## amorphous As–Te–Se (19 at.% As, 34 at.% Te and 47 at.% Se)
r2SCAN+rVV10 results
remark: a learned potential made the glass
density: 4.92 g/cm³

## amorphous B–N (71 at.% B and 29 at.% N, mass density 2.458 g cm⁻³)
r2SCAN+rVV10 results
remark: a learned potential made the glass
harmonic heat capacity (500 K): 1.48 J/(g K)
harmonic heat capacity (600 K): 1.63 J/(g K)

## amorphous Si-Ta-O-N (cation ratio Si:Ta = 95:5, N/(N+O) = 0.25)
a learned potential results
density: 2.771 g/cm³
number density: 73.414 atoms/nm³
mean coordination of the cations: 4.043

## Co–Ta–P glass (61 at.% Co, 18 at.% Ta and 21 at.% P)
r2SCAN meta-GGA results
remark: a learned potential made the glass; this method failed its lab check
vibrational thermal conductivity at 300 K: 0.65 W/(m K)

## amorphous Sb–Te–Se (40 at.% Sb, 27 at.% Te and 33 at.% Se)
r2SCAN with HSE06's shift results
remark: a learned potential made the glass; this method failed a lab check: Tauc gap, between like materials
calculated Tauc gap: 0.986 eV

## amorphous TiGeTaOx (Ti:Ge:Ta = 46:33:21)
r2SCAN+rVV10 results
remark: a learned potential made the glass
harmonic heat capacity (100 K): 0.192 J/(g K)
harmonic heat capacity (150 K): 0.291 J/(g K)
harmonic heat capacity (200 K): 0.368 J/(g K)
harmonic heat capacity (250 K): 0.429 J/(g K)
harmonic heat capacity (300 K): 0.474 J/(g K)
harmonic heat capacity (400 K): 0.536 J/(g K)

## amorphous InGaZnO4, Te on In's site
HSE06 hybrid DFT results
remark: this method failed its lab check; a learned potential made the glass; often metastable
standard deviation over sites of the transition level above valence band (+1/0): 0.31 eV

## amorphous WN (atomic ratio W:N = 70:30)
r2SCAN meta-GGA results
remark: a learned potential made the glass
harmonic heat capacity (500 K): 0.175 J/(g K)
harmonic heat capacity (600 K): 0.179 J/(g K)

## amorphous InSbTe (atomic ratio In:Sb:Te = 50:16.7:33.3)
r2SCAN+rVV10 results
remark: a learned potential made the glass; this method failed its lab check; its conductivities tend to be low
Allen-Feldman thermal conductivity at 300 K: 0.183 W/(m K)
thermal diffusivity at 300 K: 0.145 mm²/s

## amorphous silicon phosphorus oxide (P/(Si+P) = 0.17)
r2SCAN+rVV10 results
remark: a learned potential made the glass; this method failed its lab check; its conductivities tend to be low
Allen-Feldman thermal conductivity at 300 K: 0.857 W/(m K)
thermal diffusivity at 300 K: 0.504 mm²/s

## amorphous Ge38Te62
r2SCAN+rVV10 results
remark: a learned potential made the glass
density: 5.413 g/cm³
Young's modulus: 22.174 GPa
mean coordination: 2.755
mean bond length: 2.692 Å
formation energy: 0.059 eV/atom

## amorphous Sn-Ga-In-O (cation ratio Sn:Ga:In = 79:13:8)
r2SCAN+rVV10 results
remark: a learned potential made the glass; this method failed its lab check; its conductivities tend to be low
Allen-Feldman thermal conductivity (100 K): 0.446 W/(m K)
Allen-Feldman thermal conductivity (150 K): 0.603 W/(m K)
Allen-Feldman thermal conductivity (200 K): 0.714 W/(m K)
Allen-Feldman thermal conductivity (250 K): 0.792 W/(m K)
Allen-Feldman thermal conductivity (400 K): 0.916 W/(m K)
Allen-Feldman thermal conductivity (500 K): 0.954 W/(m K)

## amorphous Si-La-O-N (cation ratio Si:La = 83:17, N/(N+O) = 0.47)
r2SCAN+rVV10 results
remark: a learned potential made the glass
mean Born charge (La): 4.01 e
mean Born charge (N): -2.33 e
mean Born charge (O): -2.01 e
mean Born charge (Si): 3.23 e

## amorphous Ge–Sb–Se (9 at.% Ge, 30 at.% Sb and 61 at.% Se)
r2SCAN+rVV10 results
remark: a learned potential made the glass
mean Born charge (Ge): 2.55 e
mean Born charge (Sb): 3.16 e
mean Born charge (Se): -1.93 e

## Co–Zr–B–P glass (55 at.% Co, 15 at.% Zr, 5 at.% B and 25 at.% P)
r2SCAN meta-GGA results
remark: a learned potential made the glass; this method failed its lab check
vibrational thermal conductivity at 300 K: 0.68 W/(m K)

## amorphous Hf72Ti28 oxide
r2SCAN+rVV10 results
remark: a learned potential made the glass
density: 8.090 g/cm³
Young's modulus: 145.098 GPa
mean coordination of the cations: 6.295
mean bond length: 2.069 Å
formation energy: -3.605 eV/atom